| Compound | Symmetry | Case | Functional | Remark | Result |
|---|---|---|---|---|---|
| La2Al2Ge | Cmcm | (100) surface, 4.1 Å film | r2SCAN | doubtful: the cells may differ in a second way, such as a distortion that only some of them made, so their differences needn't come from the stated change | DOS within ~0.2 eV of EF 0.733 states/eV per atom |
| In2ZrF6 | No. 164 | Tl on the In site, doped with 16.7% thallium | HSE06 | - | calculated largest eigenvalue gap in the neighborhood of the Fermi level 4.113 eV; calculated electronic gap between occupied and empty levels 4.113 eV |
| In4Ga2Te3Se3 | No. 8 | atomically thin sheet, 1L | HSE06+D3 | - | calculated lowest direct band-gap energy E_dir 1.886 eV |
| In5AlSb6 | No. 156 | As on the Sb site (site 4 of 6), site fraction 1/18 | MACE-MPA-0 (machine-learned potential) | - | substitution energy E_sub -0.05 eV |
| MgBiS2Br(100) surface | No. 12 | 18.9 Å slab | HSE06 | - | ionization potential (IP) 5.78 eV |
| BaSr3Sb2O | No. 107 | - | SevenNet-l3i5 (machine-learned potential) | - | E_form -1.60 eV/atom |
| anticotunnite Mg2Si | - | Ca on the Mg site (13-fold site), site fraction 1/32 | HSE06 | doubtful: it includes the strain energy of another functional's geometry | substitution energy E_sub -0.98 eV |
| Pt4Pd3(100) surface | No. 71 | 5.5 Å slab | BEEF-vdW | - | DOS within ~0.2 eV of EF 2.136 states/eV per atom |
| Nb3WMo4 | No. 123 | Ta on the Mo site (8-fold site), doped with 25% tantalum | LDA | - | DOS within ~0.4 eV of EF 0.670 states/eV per atom |
| CaHe2ZrF6 | Fm-3m | neutral Ca vacancy, 40-atom cell | PBEsol | doubtful: the cell's symmetry or starting geometry may have kept it from a lower structure | maximum spin magnetic moment on a single atom 0.238 Bohr magnetons |
| Ti2Ni | No. 227 | Nb on the Ti site (6-fold site), site fraction 1/16 | HSE06 | - | substitution energy E_sub 0.85 eV |
| NaCr3O8 | No. 12 | - | r2SCAN | - | maximum spin magnetic moment on a single atom 2.395 Bohr magnetons |
| BaPdP | No. 187 | - | PBEsol | - | DOS within ~0.2 eV of EF 0.570 states/eV per atom; average Fermi velocity 4.728 10⁵ m/s; GH 28.02 GPa; Hill Young's modulus EH 74.94 GPa; elastic constant C11 128.9 GPa; elastic constant C12 84.46 GPa |
| LuTlPo2(11-20) surface | No. 166 | 4.4 Å slab | WC | doubtful: it includes the strain energy of another functional's geometry | surface energy 0.38 J/m2 |
| MnRhP(001) surface | No. 62 | 10.5 Å slab | PBEsol | - | DOS within ~0.2 eV of EF 0.446 states/eV per atom; spin polarization P close to the Fermi level -0.93 %; maximum spin magnetic moment on a single atom 3.459 Bohr magnetons |
| NaCuC2(110) surface | No. 123 | 10.5 Å slab | HSE06 | - | calculated Eg 2.57 eV |
| ordered Zr0.5Ti0.5N | No. 141 | - | MS-B86bl | - | DOS within ~0.4 eV of EF 0.417 states/eV per atom |
| TiNb3CN3(11-20) surface | No. 160 | 7.7 Å slab | MS0 | doubtful: it includes the strain energy of another functional's geometry | surface energy 2.51 J/m2 |
| CaZnSn | No. 62 | - | HSEsol | - | calculated Eg 0.00 eV |
| Fe12Pd3Pt | No. 229 | - | MACE-MPA-0 (machine-learned potential) | - | E_form 0.03 eV/atom |
| Fe2Pd3Ni(100) surface | No. 12 | 15.8 Å slab | PBEsol | - | workfunction 4.44 eV |
| MoTe2 | - | sheet | HSE06+SOC | - | CBM depth below vacuum 3.79 eV |
| CrGeO4 | I41md | (110) surface, 4.4 Å film | HSEsol | doubtful: this k-mesh is coarse for a metal | ionization potential (IP) 8.37 eV |
| Sr2Cu2In2Se5S | No. 8 | - | r2SCAN | - | CBM effective mass 0.17 m₀ |